| Formula | Symmetry | Case | Method | Result | measured |
|---|---|---|---|---|---|
| hexagonal CdTe | - | (10-10)-oriented surface, 15.8 Å thick film | DFT (PBEsol) | mean distance to the nearest neighbour 2.782 Å; distance between the film's outermost nuclei 13.78 Å; shortest distance between two atoms 2.706 Å | - |
| L21 NbRu2Al | - | neutral ruthenium vacancy, 32 atoms/cell | DFT (PBE) | mean outward shift of the defect site's first shell of neighbours -0.063 Å; largest shift of a host atom 0.084 Å | - |
| hexagonal LaLuRh6B4 | P6/mmm, no. 191 | - | LAK | density of states within about 0.4 eV of the Fermi level 0.351 states/eV per atom | - |
| In2Ga3As2N3 | C2 | - | r2SCAN meta-GGA | energy of mixing from In2Ga3As5 and In2Ga3N5 in the C2 structure 145.6 meV/atom | - |
| Ge3Si | P3m1 | (11-20) surface, 5.9 Å film, hydrogen-capped | DFT-LDA | ionization energy 4.77 eV | - |
| cubic Sc4As3P | Pm-3m, no. 221 | - | DFT (PBEsol) | bulk modulus 96 GPa | - |
| chalcopyrite CdSnAs2 | I-42d | (110) surface, 4.3 Å film | DFT (PBEsol) | electron affinity 4.23 eV | CdSnAs2 (I-42d): electron affinity = 4.9 eV |
| cubic ZrCo2 | Fd-3m, no. 227 | scandium-for-zirconium substitution, 1 in every 8 substituted | DFT-LDA | density of states within about 0.4 eV of the Fermi level 1.183 states/eV per atom | - |